| compound | symmetry | method | result |
|---|---|---|---|
| CH₃CeO₇S | P4₁, #76 | r2SCAN+U | electrons per atom (filled shells, Ce 5d) 1.0; band centre from the valence band top (filled shells, Ce 5d) -5.96 eV; electrons per atom (filled shells, Ce 4f) 1.1; band centre from the valence band top (filled shells, Ce 4f) -0.18 eV; electrons per atom (filled shells, H 1s) 0.5; band centre from the valence band top (filled shells, H 1s) -8.20 eV |
| C11H18O4 | P-1 | r2SCAN+rVV10 | electrons per atom (filled shells, C 2p) 2.8; band centre from the valence band top (filled shells, C 2p) -4.18 eV; electrons per atom (filled shells, H 1s) 0.7; band centre from the valence band top (filled shells, H 1s) -4.31 eV; electrons per atom (filled shells, O 2p) 4.5; band centre from the valence band top (filled shells, O 2p) -3.20 eV |
| Cu3P | P-3m1 | r2SCAN | electrons per atom (filled shells, Cu 3d) 9.7; band centre from the Fermi level (filled shells, Cu 3d) -3.74 eV; electrons per atom (filled shells, P 3p) 4.3; band centre from the Fermi level (filled shells, P 3p) -5.26 eV |
| potassium metaplumbate | Pnma, #62 | r2SCAN | electrons per atom (filled shells, O 2p) 5.0; band centre from the valence band top (filled shells, O 2p) -1.08 eV |
| Mg₅InSn₂ | Immm, #71 | r2SCAN | electrons per atom (filled shells, In 5s) 1.7; band centre from the Fermi level (filled shells, In 5s) -4.94 eV; electrons per atom (filled shells, In 5p) 2.5; band centre from the Fermi level (filled shells, In 5p) -2.85 eV; electrons per atom (filled shells, Sn 5s) 1.8; band centre from the Fermi level (filled shells, Sn 5s) -7.31 eV |
| ZnMn₃O₁₀ | P1̄, #2 | r2SCAN+U+rVV10 | electrons per atom (filled shells, Zn 3d) 9.9; band centre from the valence band top (filled shells, Zn 3d) -4.79 eV; electrons per atom (filled shells, Mn 3d) 4.8; band centre from the valence band top (filled shells, Mn 3d) -3.59 eV; electrons per atom (filled shells, O 2p) 4.6; band centre from the valence band top (filled shells, O 2p) -3.11 eV |
| Rb2KVCl6 | C2/m | r2SCAN+U+rVV10 | electrons per atom (filled shells, Cl 3p) 5.6; band centre from the valence band top (filled shells, Cl 3p) -2.12 eV |
| C16H12CoN2O6 | P21/c | r2SCAN+rVV10 | electrons per atom (filled shells, N 2p) 3.5; band centre from the valence band top (filled shells, N 2p) -3.85 eV; electrons per atom (filled shells, H 1s) 0.6; band centre from the valence band top (filled shells, H 1s) -7.00 eV; electrons per atom (filled shells, Co 3d) 7.2; band centre from the valence band top (filled shells, Co 3d) -1.88 eV |
| BaZn₂SnGe | I4mm, #107 | r2SCAN | electrons per atom (filled shells, Sn 5p) 3.8; band centre from the Fermi level (filled shells, Sn 5p) -2.75 eV; electrons per atom (filled shells, Ge 4s) 1.7; band centre from the Fermi level (filled shells, Ge 4s) -8.69 eV; electrons per atom (filled shells, Ge 4p) 3.8; band centre from the Fermi level (filled shells, Ge 4p) -2.86 eV |
| TiNi₂In₅ | I4/mmm, #139 | r2SCAN | electrons per atom (filled shells, In 5p) 2.2; band centre from the Fermi level (filled shells, In 5p) -3.92 eV |
| Ca₄Pu₃RuN₈ | R3̄m, #166 | r2SCAN | electrons per atom (filled shells, N 2p) 4.1; band centre from the Fermi level (filled shells, N 2p) -2.84 eV |
| BaZnFeF₇ | P2₁/c, #14 | r2SCAN+U | electrons per atom (filled shells, F 2p) 5.7; band centre from the valence band top (filled shells, F 2p) -2.44 eV |